Calculated properties

We ran binary-encounter-Bethe (BEB) theory on G0W0 levels//ωB97X-D3(BJ) on gaseous Y(NH2)(NMe2)2 (name: amidobis(dimethylamido)yttrium) (remark: not checked against measurements) and found that its total electron-impact ionization cross section Q$_{ion}$(8 eV) is 0.0676 Å², its total electron-impact ionization cross section Q$_{ion}$(10 eV) is 1.11 Å², its total electron-impact ionization cross section Q$_{ion}$(12 eV) is 2.60 Å², its total electron-impact ionization cross section Q$_{ion}$(15 eV) is 5.38 Å², its total electron-impact ionization cross section Q$_{ion}$(20 eV) is 11.1 Å² and its total electron-impact ionization cross section Q$_{ion}$(30 eV) is 18.8 Å².
We ran binary-encounter-Bethe (BEB) theory on G0W0 levels//ωB97X-D3(BJ) on gaseous SiMe2(NC4H8) (name: dimethyl(pyrrolidino)silicon) (remark: not checked against measurements) and found that its total electron-impact ionization cross section Q$_{ion}$(8 eV) is 0.254 Å², its total electron-impact ionization cross section Q$_{ion}$(10 eV) is 0.786 Å², its total electron-impact ionization cross section Q$_{ion}$(12 eV) is 1.58 Å², its total electron-impact ionization cross section Q$_{ion}$(15 eV) is 4.07 Å², its total electron-impact ionization cross section Q$_{ion}$(20 eV) is 9.45 Å² and its total electron-impact ionization cross section Q$_{ion}$(30 eV) is 17.1 Å².